Calculated properties

At the r²SCAN level, DyPd2Ge in Pnma shows an average QTAIM atomic volume of Dy of 16.2 Å^3, an average QTAIM atomic volume of Pd of 19.9 Å^3 and an average QTAIM atomic volume of Ge of 16.3 Å^3. At the r²SCAN level, Cs$_{3}$HfF$_{8}$ in I$\bar{4}$2m, no. 121 shows a nearest-neighbour bond length d(Hf–F) of 2.07 Å and a nearest-neighbour bond length d(Cs–F) of 2.93 Å. According to r²SCAN with spin–orbit coupling, CsRbMoS$_{4}$ in P2$_{1}$/m, no. 11 has a spin splitting ΔE$_{VB}$ of 0.00 meV, a valence-band spin-splitting constant of 0.00 eV Å, a magnitude of the conduction-band spin splitting of 0.00 meV and a conduction-band spin-splitting coefficient α of 0.00 eV Å. At the r²SCAN with spin–orbit coupling level, SrScAsO in Pmc21 shows a spin splitting ΔE$_{VB}$ of 10 meV, a valence-band spin-splitting constant of 0.27 eV Å and a magnitude of the conduction-band spin splitting of 0.00 meV. According to r²SCAN, TaV$_{5}$Mo$_{6}$ in Immm, no. 71 has a nearest-neighbour bond length d(V–Mo) of 2.62 Å and a nearest-neighbour bond length d(Ta–Mo) of 2.70 Å. According to r²SCAN, Rh$_{3}$Zn$_{8}$ in C2/m, no. 12 has a stiffness coefficient c$_{46}$ of -15.7 GPa. At the r²SCAN level, Pb$_{2}$HoAl$_{3}$O$_{8}$ in Pn$\bar{3}$m, no. 224 shows a nearest-neighbour bond length d(Al–O) of 1.73 Å, a nearest-neighbour bond length d(Ho–O) of 2.25 Å and a nearest-neighbour bond length d(Pb–O) of 2.34 Å. According to r²SCAN+rVV10, Y$_{5}$Bi$_{3}$S in P6$_{3}$/mcm, no. 193 has a stiffness coefficient c$_{11}$ of 145 GPa, a stiffness coefficient c$_{12}$ of 50.8 GPa, a stiffness coefficient c$_{13}$ of 36.3 GPa, a stiffness coefficient c$_{33}$ of 119 GPa and a stiffness coefficient c$_{44}$ of 38.8 GPa. According to r²SCAN+rVV10, BaMnS$_{2}$ in P4/nmm, no. 129 has a 5p-projected electron count per Ba site in the occupied bands of 6.0, a mean energy of the filled barium 5p states measured from the valence band edge of -13.58 eV, a 3d-projected electron count per Mn site in the occupied bands of 5.4, a mean energy of the filled manganese 3d states measured from the valence band edge of -3.08 eV, a 3p-projected electron count per S site in the occupied bands of 5.2 and a mean energy of the filled sulfur 3p states measured from the valence band edge of -3.28 eV. According to r²SCAN+U, FeBO$_{3}$ (iron(III) borate) in P2$_{1}$/c, no. 14 has a valence-band separation E$_{v1}$ − E$_{v2}$ within the VBM spin channel of 0.00 eV. At the r²SCAN level, SrIr$_{2}$GeAs in I4mm, no. 107 shows an avg. Im ε$_{inter}$ for λ from 800 to 2500 nm of 18. According to r²SCAN+U, Pr$_{2}$CoPtO$_{6}$ in P2$_{1}$/c, no. 14 (remark: 4f levels left out) has an E_above_hull of 0.0 meV atom⁻¹, a crystallographic density D$_{x}$ of 8.41 g/cc, a total magnetization excluding 4f moments of 0.00 μB per formula unit and an energy of formation including the spin-orbit interaction of -2.407 eV per atom. At the r²SCAN level, Sr2Pd3SnGe4 in P-4m2 shows an interband ε$_{2}$ at 3 eV of 9.9 and an interband ε$_{2}$ at 5 eV of 7.1. According to r²SCAN, NiAu in P4/nmm, no. 129 has a real permittivity ε′ at 633 nm of -15 and an imaginary part of the dielectric function at 633 nm of 15. According to r²SCAN, Rh2Pt2Cu in C2/m has a volume of 14 Å3/atom. At the r²SCAN level, La$_{2}$Au$_{4}$Ga$_{3}$Ge in P$\bar{4}$m2, no. 115 shows a 5d-projected electron count per La site in the occupied bands of 2.1, a mean energy of the filled lanthanum 5d states measured from the Fermi level of -2.52 eV, a 4f-projected electron count per La site in the occupied bands of 0.2, a mean energy of the filled lanthanum 4f states measured from the Fermi level of -1.92 eV, a 5d-projected electron count per Au site in the occupied bands of 9.5 and a mean energy of the filled gold 5d states measured from the Fermi level of -5.21 eV.